Computed values

At the a collision-limit estimate on ωB97M(2)//PBE0-D3(BJ) with Lindemann falloff level, the gas-phase reaction Si(CH3)3(OC(CF3)(CHC(CF3)(O))) → Si(CH3)3(OC(CF3)(CHCO)) + CF3 (remark: not checked against measurements) shows a log10 of an upper bound on the rate constant in s⁻¹ (300 °C, in 100 Pa of N2) of -11.1.
According to harmonic transition-state theory on rev-vdW-DF2, the reaction Mo((CH3)3CN)2Cl2* + B* → Mo((CH3)3CN)2Cl* + BCl* on Mo(110) (remark: this method missed its lab check on barriers; the barrier may be far too high, as the path may not begin at the reactant's lowest pose) has a log10 of the forward rate constant in s⁻¹ (200 °C, per site at unit coverages) of 1.7, a log10 of the forward rate constant in s⁻¹ (300 °C, per site at unit coverages) of 3.6, a log10 of the forward rate constant in s⁻¹ (400 °C, per site at unit coverages) of 4.9 and a log10 of the backward rate constant in s⁻¹ (300 °C, per site at unit coverages) of 7.2.
According to DFT-PBEsol, the Σ3 (111)[1-10] symmetric tilt grain boundary in bcc Fe (remark: not checked against measurements; a lower structure may exist; the boundary has opposed moments; the cleaved cell has opposed moments) has a work of separation of 4.75 J/m².
At the DLPNO-CCSD(T)/CBS//B3LYP-D4 plus ωB97M-V/SMD solvation level, the aqueous cleavage of the Si-Si bond of SiH3-SiH3 (a cluster model of silicon) by water (helped by F⁻) (microsolvated by 3 extra waters, 1 mol/L etchant, associative route, not the most favorable path found) (remark: this method missed its lab check) shows a Gibbs energy barrier at 25 °C (largest rise from the reactants or any minimum reached first) of 113.8 kJ/mol.
According to ωB97M-V//ωB97X-D3(BJ), the gas-phase dissociative ionization e⁻ + AlMe3 → AlMe2⁺ + CH3 + 2 e⁻ (remark: not checked against measurements) has a thermochemical threshold energy at 0 K of 9.62 eV.
At the DFT (r2SCAN) level, an O atom (bonded to 3 In and 1 Zn; 3.84 Å from the defect) at an O vacancy (charge 0; the missing O was bonded to 2 In and 1 Ga; nearest metals Ga at 1.2 Å, In at 1.8 Å, In at 2.6 Å, Ga at 3.3 Å and Zn at 3.6 Å) in amorphous InGaZnO4 of low density (5.53 g/cm³) (remark: not checked against measurements; a learned potential made the glass; with the core hole its sign may differ) shows an initial-state O 1s binding-energy shift (relative to its element's mean in the defect-free film) of -0.26 eV and an initial-state O 1s binding-energy shift (relative to the same atom without the defect) of -0.09 eV.
According to ωB97M-V//ωB97X-D3(BJ), H atom elimination from NH2 upon gas-phase electron capture to leave the NH⁻ anion (remark: not checked against measurements) has a thermochemical threshold energy at 0 K of 3.65 eV.
According to DFT (r2SCAN), Mg on Ru's site in hcp Ru (P63/mmc) (remark: the same calculation in PBEsol missed its lab check) has a lowest principal value of the elastic dipole (positive if it expands the crystal) of 3.6 eV, a middle principal value of the elastic dipole (positive if it expands the crystal) of 3.6 eV and a highest principal value of the elastic dipole (positive if it expands the crystal) of 8.3 eV.